With r2SCAN+rVV10, we obtain for Ga2HfF6 (P-3m1) a per-atom electron population of the occupied Ga(4s) states of 1.6, a Ga 4s-band center vs. VBM (occupied states) of -3.00 eV, a per-atom electron population of the occupied Ga(4p) states of 0.7, a Ga 4p-band center vs. VBM (occupied states) of -4.08 eV, a per-atom electron population of the occupied Hf(5d) states of 1.4 and a Hf 5d-band center vs. VBM (occupied states) of -6.85 eV.
With DFT (r2SCAN), we obtain for Ba8Ag (I4/mmm) a per-atom electron population of the occupied Ba(5p) states of 6.0, a normalized first moment of the occupied Ba 5p projected density of states about EF of -14.65 eV, a per-atom electron population of the occupied Ag(4d) states of 9.9 and a normalized first moment of the occupied Ag 4d projected density of states about EF of -4.32 eV.
Calculations on CsCeS2F (P2_1/m) with r2SCAN+rVV10 yield a per-atom electron population of the occupied Cs(5p) states of 6.0, a Cs 5p-band center vs. VBM (occupied states) of -6.79 eV, a per-atom electron population of the occupied Ce(5d) states of 1.9, a Ce 5d-band center vs. VBM (occupied states) of -2.82 eV, a per-atom electron population of the occupied Ce(4f) states of 1.0 and a Ce 4f-band center vs. VBM (occupied states) of -0.58 eV.
With DFT (r2SCAN), we obtain for MnPt6Sn (P4/mmm) a per-atom electron population of the occupied Sn(5p) states of 2.5 and a normalized first moment of the occupied Sn 5p projected density of states about EF of -5.21 eV.
With DFT (r2SCAN), we obtain for Hf2Cu3Ag (P4mm) a per-atom electron population of the occupied Hf(5d) states of 3.3, a normalized first moment of the occupied Hf 5d projected density of states about EF of -2.70 eV, a per-atom electron population of the occupied Cu(3d) states of 9.7, a normalized first moment of the occupied Cu 3d projected density of states about EF of -3.79 eV, a per-atom electron population of the occupied Ag(4d) states of 9.7 and a normalized first moment of the occupied Ag 4d projected density of states about EF of -6.01 eV.
With DFT (r2SCAN), we obtain for AgVAsO6 (C2/c) a per-atom electron population of the occupied As(4p) states of 1.1, an As 4p-band center vs. VBM (occupied states) of -6.08 eV, a per-atom electron population of the occupied O(2p) states of 4.9 and an O 2p-band center vs. VBM (occupied states) of -3.32 eV.
Calculations on SrMg3In9 (C2/m) with DFT (r2SCAN) yield a per-atom electron population of the occupied In(5s) states of 1.4, a normalized first moment of the occupied In 5s projected density of states about EF of -5.07 eV, a per-atom electron population of the occupied In(5p) states of 2.2 and a normalized first moment of the occupied In 5p projected density of states about EF of -3.18 eV.
Calculations on FeCo5Al4 (P4/mmm) with DFT (r2SCAN) yield a per-atom electron population of the occupied Fe(3d) states of 6.6, a normalized first moment of the occupied Fe 3d projected density of states about EF of -3.37 eV, a per-atom electron population of the occupied Co(3d) states of 8.0, a normalized first moment of the occupied Co 3d projected density of states about EF of -2.10 eV, a per-atom electron population of the occupied Al(3p) states of 2.4 and a normalized first moment of the occupied Al 3p projected density of states about EF of -4.35 eV.
With DFT (r2SCAN), we obtain for elpasolite Cs2KEuF6 a per-atom electron population of the occupied Cs(5p) states of 5.9, a Cs 5p-band center vs. VBM (occupied states) of -6.74 eV, a per-atom electron population of the occupied K(3p) states of 6.0, a K 3p-band center vs. VBM (occupied states) of -10.72 eV, a per-atom electron population of the occupied Eu(5d) states of 1.1 and a Eu 5d-band center vs. VBM (occupied states) of -3.26 eV.
With DFT (r2SCAN), we obtain for LaPd6Al4 (P-6m2) a per-atom electron population of the occupied Al(3p) states of 2.0 and a normalized first moment of the occupied Al 3p projected density of states about EF of -3.49 eV.
Calculations on Np3As4 (I-43d) with DFT (r2SCAN) yield a per-atom electron population of the occupied Np(6d) states of 2.4, a per-atom electron population of the occupied Np(5f) states of 4.0, a normalized first moment of the occupied Np 5f projected density of states about EF of -0.86 eV, a per-atom electron population of the occupied As(4s) states of 1.5, a normalized first moment of the occupied As 4s projected density of states about EF of -10.23 eV and a per-atom electron population of the occupied As(4p) states of 3.4.
With DFT (r2SCAN), we obtain for Pb5Zr4TiO15 (Cm) a per-atom electron population of the occupied Ti(3d) states of 2.0, a Ti 3d-band center vs. VBM (occupied states) of -3.03 eV, a per-atom electron population of the occupied O(2p) states of 4.9 and an O 2p-band center vs. VBM (occupied states) of -2.18 eV.
Calculations on SnN2I2 (C2/m) with r2SCAN+rVV10 yield a per-atom electron population of the occupied I(5p) states of 5.2 and an I 5p-band center vs. VBM (occupied states) of -1.97 eV.
With DFT (r2SCAN), we obtain for Hf4In5Ga2 (P2/m) a per-atom electron population of the occupied Ga(4s) states of 1.0, a normalized first moment of the occupied Ga 4s projected density of states about EF of -7.44 eV, a per-atom electron population of the occupied Ga(4p) states of 2.2 and a normalized first moment of the occupied Ga 4p projected density of states about EF of -3.87 eV.
Calculations on Ag12AlSn3 (P4/mmm) with DFT (r2SCAN) yield a per-atom electron population of the occupied Ag(4d) states of 9.8, a normalized first moment of the occupied Ag 4d projected density of states about EF of -5.08 eV, a per-atom electron population of the occupied Al(3p) states of 2.5, a normalized first moment of the occupied Al 3p projected density of states about EF of -3.46 eV, a per-atom electron population of the occupied Sn(5s) states of 1.7 and a normalized first moment of the occupied Sn 5s projected density of states about EF of -7.44 eV.
Calculations on MnWO3 (R-3) with r2SCAN+U yield a per-atom electron population of the occupied Mn(3d) states of 5.2, a Mn 3d-band center vs. VBM (occupied states) of -3.06 eV, a per-atom electron population of the occupied W(5d) states of 3.6, a W 5d-band center vs. VBM (occupied states) of -4.06 eV, a per-atom electron population of the occupied O(2p) states of 5.1 and an O 2p-band center vs. VBM (occupied states) of -4.91 eV.